Simulation summary

| Formula | Case | Method | Remark | O 1s core ionization energy (relative to the vacuum level of the surface with no adsorbate, calibrated using one experimental peak) [eV] | Binding energy offset of the oxygen 1s photoemission peak from the substrate's own peak [eV] |
|---|---|---|---|---|---|
| hydroxylated α-Al2O3(0001), with 15.3 bridging OH per nm² | surface O atom (bonded to H and 2 Al, and to Al of the adsorbate; donating 2 H bonds to O; 0.2 Å above the adsorbate-free surface's top heavy atom) beside intact adsorbed Al(NMe2)3, coverage 0.73 per nm² | PBEsol ΔSCF on r²SCAN+rVV10 geometries | its lab check passed, but had no case like this | 536.24 | 1.90 |
| silanol-terminated SiO2 (α-cristobalite, (101) face) with 4.9 single ≡Si–OH sites per nm² | surface O atom (bonded to Si, and to Sn of the adsorbate; 0.4 Å below the adsorbate-free surface's top heavy atom) beside the adsorbed product of the step O-H* + Sn(tBu)(NMe2)3 → O-Sn(tBu)(NMe2)2* + HNMe2, 0.61 nm⁻² coverage | HSE06 ΔSCF on r²SCAN+rVV10 geometries | its lab check passed, but had no case like this; the product may have lower forms | 536.75 | -1.20 |
| clean monoclinic HfO2(001) surface | O atom (bonded to C and Si; one of 2 alike) of intact adsorbed Si(OEt)4, 0.95 nm⁻² coverage | HSE06 ΔSCF on r²SCAN+rVV10 geometries | its lab check passed, but had no case like this; the surface is metastable, as it has a lower form; partly dissociated, with a bond stretched by over 18%; at best metastable, as a reacted form is lower | 537.64 | 1.59 |